MoMnIrSi (F-43m, cubic) by DFT-r2SCAN -> minimum manganese–iridium bond distance d_min 2.59 Å, minimum molybdenum–manganese bond distance d_min 2.59 Å, minimum molybdenum–silicon bond distance d_min 2.59 Å
YAu8Al2 (C2/m) by DFT-r2SCAN -> minimum gold–aluminum bond distance d_min 2.64 Å, minimum yttrium–gold bond distance d_min 3.04 Å
Rb3AcNb2O8 (P-3m1, trigonal) by DFT-r2SCAN -> minimum niobium–oxygen bond distance d_min 1.79 Å, minimum actinium–oxygen bond distance d_min 2.48 Å, minimum rubidium–oxygen bond distance d_min 2.63 Å
Fr3NpF6 (C2/m, monoclinic) by DFT-r2SCAN -> minimum neptunium–fluorine bond distance d_min 2.31 Å, minimum francium–fluorine bond distance d_min 2.98 Å
SrCrIn5 (P4/mmm) by DFT-r2SCAN -> minimum chromium–indium bond distance d_min 2.86 Å, distance between nearest indium atoms 3.05 Å, minimum strontium–indium bond distance d_min 3.37 Å
Mg2Rh12P7 (P-6, hexagonal) by DFT-r2SCAN -> minimum rhodium–phosphorus bond distance d_min 2.24 Å, minimum magnesium–rhodium bond distance d_min 2.91 Å
CeNiScSe3 (Cmcm, orthorhombic) by DFT-r2SCAN -> minimum nickel–selenium bond distance d_min 2.37 Å, minimum scandium–selenium bond distance d_min 2.68 Å, minimum cerium–selenium bond distance d_min 2.96 Å
USn2S4 (Pbam) by r²SCAN+rVV10 -> minimum tin–sulfur bond distance d_min 2.62 Å, minimum uranium–sulfur bond distance d_min 2.68 Å